First-principles data

Q: What does HSE06 give for a (010) film of YPtAg (about 14 Å thick (on the ordered crystal's own axes))?
A: The E_vac − EF is 2.6 eV.

Q: What does HSE06 give for Sb_i^{×} in Ga5AlAs2Sb4 (space group #6) (pure-element reservoirs, 24-atom supercell) (remark: doubtful: it includes the strain energy of another functional's geometry)?
A: The E_form is 3.6 eV.

Q: What does r2SCAN give for Vac_V^{×} (site 3 of 7) in V-Mo compound V13Mo3 (space group #38) (32-atom supercell, Mo-rich conditions)?
A: The E_form is 2.9 eV.

Task: estimate the r2SCAN result for the (100) MgCu2GeSe4 surface (space group #121) (11.4 Å slab).
Answer: surface formation energy 0.8 J/m^2